Calculated properties

- TiSi2 (Cmcm), Re migration by the vacancy mechanism, on Ti's site, paired with a vacancy of Ti, axes a < c < b: r2SCAN (remark: not checked against measurements; an upper bound; activation energies built on it missed their lab check) activation energy for migration in the [001] direction 4.95 eV, upper bound on the migration barrier within the (010) plane 5.43 eV, upper bound on the migration barrier for three-dimensional diffusion 6.80 eV, peak energy of the highest impurity–vacancy exchange step, measured from the most strongly bound impurity–vacancy pair 4.30 eV
- MgZnO₂ in space group Pmc2₁ doped to 1.3×10²¹ cm⁻³ with In on the Zn sublattice (6.25% of sites), ordered alloy, periodic array of neutral dopants, at the undoped r2SCAN lattice, no spin-orbit coupling: LAK on r2SCAN geometries (remark: not checked against measurements) impurity potential seen by electrons 1.26 eV from EC at a crystal momentum transfer of 0.74 Å⁻¹ (rms matrix element × V_cell) 170 eV Å³
- α-quartz SiO2 (P3221), Zr on Si's site next to Zr on Si's site, net spin 0 μB at charge 0 and 1 μB at charge -1, in a metastable form at charge -1: HSE06 (remark: the same atoms are lower as another defect; the pair isn't bound at some charges; one vibration describes it poorly; such barriers missed their lab check, and real ones can be far lower) classical barrier for electron capture at charge state 0 (configuration-coordinate diagram) 0.23 eV
- WC (P6̄m2, hexagonal), interstitial phosphorus atom, P takes a site of C and pushes that atom out, under 1 bar of P2, if no compound forms: r2SCAN+rVV10 on rescaled r2SCAN geometries (remark: not checked against measurements; the small cell strains the interstitial, raising its energy) log10 of the equilibrium concentration of dissolved P in atoms per host atom at 100 °C -71.7, log10 of the equilibrium concentration of dissolved P in atoms per host atom at 400 °C -41.8, log10 of the equilibrium concentration of dissolved P in atoms per host atom at 800 °C -27.9
- amorphous Ga₂O₃ (a-Ga₂O₃), O atom (bonded to 3 Ga; 2.91 Å from the defect) at interstitial H (charge -1; as H on metal; nearest metals Ga at 1.5 Å, Ga at 2.2 Å, Ga at 2.7 Å, Ga at 2.8 Å and Ga at 2.9 Å): r2SCAN (remark: such values missed their lab check; a learned potential made the glass; usually not the lowest form at this charge) ¹⁷O NMR quadrupolar coupling parameter C_Q 6.08 MHz, quadrupolar asymmetry 0.29
- a free-standing (0001) film of 4 cation layers cut from hexagonal (P-3m1) La2O3, indexed on a 3.9 × 3.9 × 6.1 Å cell, 2×2 cell, with 5 HF taken up on each face per 53 Å² cell: r2SCAN on r2SCAN+rVV10 geometries (remark: not checked against measurements; the film left that phase as it relaxed, and what it became depends on the search; the phase may yet survive in DFT) surface excess energy per unit area relative to the parent crystal and gaseous HF at 0 K, averaged over both sides -2.257 J/m², relative energy with respect to bulk hexagonal P-3m1 and gas-phase HF at 0 K -940.8 meV per cation, ΔE_ads per HF vs. the bare slab (exothermic if negative) -2.033 eV
- clean 4H-SiC(112̄0) surface, C atom (in C2H6ClSi; bonded to 3 H and Si; one of 2 alike) of reacted SiMe3Cl (split into C2H6ClSi (on C and Si) and CH3 (on Si)), coverage 0.93 per nm²: HSE06 ΔSCF on r2SCAN+rVV10 geometries (remark: not checked against measurements; other products may be lower) C 1s binding energy minus that of C bonded to 3 H and one Si in Si(CH3)3Cl gas -0.19 eV
- loss of the acetylacetonate ligand from Al(acac)(CH₃)₂* giving Al(CH₃)₂* + acac* on Ni(111), acac: acetylacetonate: rev-vdW-DF2 (remark: this method missed its lab check; a pose with a barely broken bond is lower; DFT didn't follow the whole path) energy barrier for the surface reaction from the adsorbed initial state 0.75 eV
- reaction of MoOCl₃F with HF to form MoOCl₂F₂ and HCl in the gas phase: r2SCAN-D4//ωB97X-D3(BJ) (remark: the same calculation in ωB97M-V missed its lab check on transition metals' reaction enthalpies) H(products) − H(reactants) at 298 K -23.1 kJ mol⁻¹
- TaN (Fm3̄m, cubic), freestanding 1.09-nm-thick (110)-oriented thin film, 7 atomic layers, 300 K, current along [001]: RPBE on rescaled r2SCAN geometries (remark: not checked against measurements) ballistic electrical conductance per unit transverse length 11.0 G₀/nm, ballistic conductance per unit cross-sectional area 0.775 ×10¹⁵ S/m², per-area ballistic conductance ratio (G/A)/(G/A)_bulk 0.533, bulk-normalized conductivity (CRTA, same τ as bulk) 0.258, percentage of ballistic conductance carried by majority-spin electrons 49 %
- α-Al2O3 (R-3c), Ca on Al's site next to F on O's site, charge +1, spin 1/2, about C1 symmetry, nucleus: Al with 6 O at 1.80 to 2.03 Å, 2.0 Å from the atom with the most spin: HSE06 (remark: the isotropic part lacks core polarization) smallest-magnitude principal component of A(²⁷Al) -13.5 MHz, intermediate-magnitude principal value of the ²⁷Al hyperfine tensor -14.5 MHz, largest-magnitude principal component of A(²⁷Al) -15.7 MHz
- tetragonal SrTiO₃, titanium-site molybdenum, charge 0, spin 1, about C4h symmetry, nucleus: O with 1 Mo at 1.96 Å, 1 Ti at 1.97 Å and 2 Sr at 2.70 to 2.71 Å, 1.96 Å from the atom with the most spin, mean of 4 alike: HSE06 (remark: some of the distortion may be the host's own) isotropic hyperfine interaction with the oxygen-17 nucleus 1.76 MHz, ¹⁷O anisotropic hfi parameter (A∥ − a)/2 -3.10 MHz, oxygen-17 quadrupole coupling constant (QCC) -1.32 MHz, η_EFG 0.86, net spin within the atom's Voronoi cell 0.041 electrons, p contribution to the site's PAW-sphere spin magnetisation 0.007 electrons
- N in place of O at the 180° domain wall on (010) in polar orthorhombic (Pca21) ZrO2, with the tetragonal pattern kept and the polar layers in register, charge -1, defect at (0.25, 0.25, 0.25) of the non-polar parent's cell, 4-fold O site, one defect per 54 Å² of wall: HSE06 on r2SCAN+rVV10 geometries (remark: not checked against measurements; uncorrected for its images' field, which can attract the wall) defect–domain-wall binding energy (positive = attractive) 0.000 eV, absolute difference in defect energy between the two domains 0.001 eV
- polar Pca2₁ phase of Hf₀.₅Zr₀.₅O₂ with 6.25 cat.% Ag and compensating vacancies on 4.69% of O sites, stress-free, one quasi-random Hf15Zr15Ag2O61 cell, single domain, axis 1 the long one and 3 along the polarization as counted from fluorite: r2SCAN+rVV10 (remark: not checked against measurements; functionals disagree widely) piezoelectric coefficient e33 -0.53 C m⁻²
- monoclinic ZrO2 (P21/c), N on O's site, on the O site with 3 Zr neighbours at a mean 2.09 Å, net spin 0 μB at charge +3 and 1 μB at charge +2, in a metastable form at charge +2: DD-r2SCAN + one-dimensional multiphonon theory with HSE06 coupling (remark: one charge is never the lowest (negative U); the spin is unsure; a lower electronic state was found; the carrier changes its orbital on the way; one vibration describes it poorly; from an extrapolated curve; near or past the s-wave limit, so it only shows fast capture; such values missed their lab check badly, and real capture can be far faster) direct NMP electron capture cross section, 300 K, charge state +3 7e-13 cm²
- single Bi adatom at a close-packed step on the Al(100) surface: transition-state theory on PBEsol with r2SCAN+rVV10's prefactor (remark: the same calculation in r2SCAN+rVV10 missed its lab check on barriers) per-path rate constant for adatom hopping on the terrace at 25 °C 210 s⁻¹, per-path rate constant for adatom hopping on the terrace at 100 °C 20000 s⁻¹, per-path rate constant for adatom hopping on the terrace at 250 °C 3.5e+06 s⁻¹, per-path rate constant for adatom hopping on the terrace at 400 °C 6.1e+07 s⁻¹
- the reaction Hf(CH3O)* → Hf* + CH3O* on Si-terminated HfSi(210) (axes b < c < a): rev-vdW-DF2 (remark: this method puts whole depositions too far uphill) ΔE_rxn (species adsorbed separately) 0.98 eV
- wurtzite AlN (P63mc), interstitial H next to interstitial N, charge +1, C1 symmetry: HSE06 at r2SCAN's lattice d(H–N) at the defect 1.030 Å, H···A distance (A = nearest acceptor faced by the defect H, here N) 2.045 Å
- zinc-blende ZnS(110), with one H₂S for each top Zn, a third of them split into SH and H, reaction S-H* + InMe3 → S-InMe2* + CH4 (first ligand exchange), 1.22 nm² cell: RPBE//r2SCAN+rVV10 (remark: not checked against measurements) E_ads of the unreacted molecule (negative = bound) 0.18 eV, E_rxn (separated products vs. separated reactants) -1.88 eV, energy of the adsorbed products relative to the separated reactants, before desorption -1.76 eV, desorption energy of the gaseous product -0.12 eV
- amorphous InGaZnO4 with 6.9 OH per nm², band of the symmetric Mo-O stretch of O bonded to Mo (one mode per cell) at the reacting site after the step O-H* + MoO2Cl2 → O-MoO2Cl* + HCl, 1.2 nm² cell: r2SCAN+rVV10 (remark: not checked against measurements; one small patch, and a learned potential made the glass; the product may have lower forms) IR intensity per cell from the dynamic dipole normal to the surface 31 km/mol
- ordered Hf₀.₅Zr₀.₅O₂ (Pc, monoclinic), oxygen-site carbon next to an interstitial hydrogen atom, on the O site with 1 Hf + 2 Zr neighbours at a mean 2.11 Å, net spin 0 μB at charge +3 and 1 μB at charge +2, in a metastable form at charge +2: r2SCAN (remark: it has rearranged away from the named sites; one charge is never the lowest (negative U); such values missed their lab check) Franck–Condon relaxation energy in charge state +3 after a vertical transition from charge state +2 2.29 eV, Huang–Rhys factor S for relaxation in charge state +3 from the geometry of charge state +2 35, energy of the effective phonon mode at charge +3, 1D configuration coordinate for the +3/+2 transition 64 meV, energy of the effective phonon mode at charge +2, 1D configuration coordinate for the +3/+2 transition 42 meV
- amorphous oxide of Ga and Zn in the atomic ratio 2:1, O atom (bonded to 2 Ga and 2 Zn; 3.96 Å from the defect) at interstitial H (charge -1; as a hydroxyl; nearest metals Ga at 2.4 Å, Ga at 2.4 Å, Ga at 2.6 Å, Ga at 2.9 Å and Ga at 3.0 Å): LAK on r2SCAN geometries (remark: such values missed their lab check; a learned potential made the glass; metals trap two of the electrons; includes a lasting rearrangement of the glass; the sign means little, as η is near 1) ¹⁷O NMR quadrupolar coupling parameter C_Q -2.62 MHz
- a single Mn adatom on Au(111) under 1.5% of biaxial compression: transition-state theory on PBEsol with r2SCAN+rVV10's prefactor (remark: not checked against measurements; the prefactor is assumed, and may be tenfold off) exchange rate per path with a surface atom at 25 °C 0.23 s⁻¹, exchange rate per path with a surface atom at 100 °C 95 s⁻¹, exchange rate per path with a surface atom at 250 °C 90000 s⁻¹, exchange rate per path with a surface atom at 400 °C 4e+06 s⁻¹
- amorphous oxide of Ga and Zn in the atomic ratio 1:1, O atom (bonded to 1 Ga and 2 Zn at 1.83 to 1.99 Å), defect-free, quenched sample 6: r2SCAN with semicore states (remark: such values missed their lab check; a learned potential made the glass; the sign means little, as η is near 1) ¹⁷O NMR quadrupolar coupling parameter C_Q 3.99 MHz